compound, system, theory, result
Si(111) with an on-top Cl monolayer (one per top Si) in which F replaces Cl at an areal density of 0.9 nm⁻², "recoil ejection of SiF from the surface, SiF with 3 Si-Si bonds to the surface given 7.732 eV of translational energy straight out along the normal, its Si starting 2.07 Å under the highest atom, single run in a 1.15 nm² cell at 0 K", r2SCAN molecular dynamics, displacement of the most displaced slab atom as the departing SiF clears the surface 0.26 Å
"β-Si₃N₄ (10-10) slab, initially bare and then modified by exchanging 2 N for 3 O (0.8 per nm²)", "recoil ejection of SiO from the surface, 14.74 eV recoil along the outward surface normal applied to SiO as a unit, bridging ligands included, 3 Si-N and 1 O-Si surface bonds, Si 1.21 Å beneath the topmost atom, 1.32 nm² supercell, T = 0 K, single MD trajectory", r2SCAN molecular dynamics, displacement of the most displaced slab atom as the departing SiO clears the surface 1.17 Å
"initially bare Al(111), then modified (added F: 1.2 per nm²)", "recoil ejection of AlF from the surface, kick along the outward normal to the group AlF as a whole, which has 6 Al-Al bonds to the surface and whose Al lies 1.69 Å below the highest atom, 0.83 nm² cell at 0 K, one trajectory after a recoil of 2.57 eV", r2SCAN molecular dynamics, displacement of the most displaced slab atom as the departing AlF clears the surface 0.19 Å
"MgO(100) slab, bare before O was replaced by 2 F at 5.7 per nm²", "recoil ejection of MgF from the surface, 16.85 eV outward normal kick, whole MgF moiety with shared ligands, anchored by 1 Mg-O, 3 Mg-F and 2 F-Mg bonds, Mg 0.16 Å below the highest atom, 1.41 nm² cell, 0 K, 1 trajectory", r2SCAN molecular dynamics, displacement of the most displaced slab atom as the departing MgF clears the surface 3.16 Å
initially clean TiN(100) with 11.2 H atoms added per nm², "recoil ejection of TiH from the surface, TiH launched outward along the surface normal with 8.857 eV, all its atoms moving at one velocity, 4 Ti-N and 1 Ti-H surface bonds, Ti 2.67 Å below the highest atom, 0.71 nm² cell at 0 K, single run", r2SCAN molecular dynamics, displacement of the most displaced slab atom as the departing TiH clears the surface 0.72 Å